compound; symmetry; system; theory; computed band gap [eV]
Li2Tl2STe3; C2; -; HSE; 1.3
Ca2LaNbO6; R3; -; RS-DDH; 6.0
ZrHf2SSe5; P3m1; uniaxial strain ∥ [11-20]: -1%; r²SCAN+rVV10; 0.6
Sr2AgP; R-3m; -; B1WC; 1.2
Pt8NiPd; P4/m; -; HSEsol; 0.0
BeAt2; C2/c; -; rVV10; 2.8
MgPd3Co2; P-3m1; -; HSE; 0.0
Hf3RuGa2; P4/mmm; -; LDA; 0.0